When HfTaSe3Te [No. 6] is calculated with optB88-vdW, the density of states within about 0.4 eV of the Fermi energy is 0.418 states/eV per atom. We ran PBE+D3(BJ) on a sheet of InAlTe3 [Cm] (1 layer) and found that its CBM depth below vacuum is 4.83 eV. We ran PET-OMat-S (machine-learned potential) on the AlRhCo2(110) surface [No. 47] (4.2 Å thick film) and found that its surface energy σ is 1.55 J m⁻². When La2Zn6Sn3 [P-62m] is calculated with LAK, the density of states within about 0.4 eV of the Fermi energy is 0.186 states/eV per atom. We ran GGA-PBEsol on a neutral H interstitial in B2 ZrRu [Pm-3m] (32-atom cell) and found that its largest atomic shift in the host crystal is 0.120 Å. We ran optB88-vdW on the (100) surface of IrPtGeSi [Pmn21] (5.4 Å film) and found that its density of states within about 0.2 eV of the Fermi energy is 0.419 states/eV per atom. We ran optB88-vdW on a free-standing 2D crystal of HfZrS4 [No. 10] (1L) and found that its formation enthalpy is -1.79 eV atom⁻¹. When the Ni3Sn-type Mg3Cd(0001) surface (10.1 Å thick film) is calculated with r2SCAN meta-GGA, the E_vac − EF is 3.89 eV. We ran GGA-PBE on SnSi4C3Ge2 [P3m1] and found that its density of states within about 0.4 eV of the Fermi energy is 0.148 states/eV per atom. We ran LAK on the β-Sn3N4(0001) surface (6.9 Å thick film) (remark: doubtful: it includes the strain energy of another functional's geometry) and found that its surface energy σ is 1.79 J m⁻². As measured, TiN (Fm-3m) has a work function of 4.5 eV (approximate value). We ran MS2 on the (110) surface of rock-salt TiN [Fm-3m] (9.0 Å film) and found that its E_vac − EF is 3.04 eV. When K2NaLiTa4O12 [No. 38] is calculated with HSE03 (remark: doubtful: it includes the strain energy of another functional's geometry), the mixing energy relative to KLiTa2O6 and KNaTa2O6 in the Pmm2 structure is 0.860 meV/atom.